Q: What does HSE06 give for TaRh (space group Cmcm)?
A: The V/N is 16.0 Å³ per atom.

Task: estimate the PBEsol+SOC result for cubic CoMn2Ge (space group F-43m) (-0.75% strain applied along the [001] axis) (remark: doubtful).
Answer: calculated energy band gap 0.00 eV

Task: estimate the r2SCAN result for orthorhombic SrO2 (space group Cmcm) (under biaxial strain of +2% in the (001) plane, other dimensions fixed).
Answer: E_strain 5.983 meV atom⁻¹ and mean in-plane stress σ_∥ (positive = tensile) 2.579 GPa

When GeO2 (phase not stated) is measured, the formation enthalpy is -580 kJ/mol (298 K).
Task: estimate the PBEsol result for monoclinic GeO2 (space group C2/c).
Answer: E_form -1.66 eV atom⁻¹

Q: What does r2SCAN give for CdZn4Te5 (space group P3m1) (+2% biaxial strain in the (0001) plane)?
A: The V/N is 30.7 Å³ per atom.

Q: What does EV93 give for orthorhombic InCa2PN4 (space group Pmn2_1)?
A: The harmonic mean of the directional hole effective masses is 2.328 mₑ.

Q: What does r2SCAN give for orthorhombic InS (space group Pnnm) (ε_biax = -4.5% in the (010) plane)?
A: The lowest ω_opt(Γ) (< 0 if imaginary) is 43.43 1/cm, the one-third of the trace of the high-frequency dielectric tensor is 8.725 and the directionally averaged long-wavelength refractive index is 2.954.

Q: What does PBEsol give for HfTiO4 (space group I41md) (remark: without LO-TO splitting)?
A: The highest-frequency Γ mode without LO–TO splitting is 798 1/cm.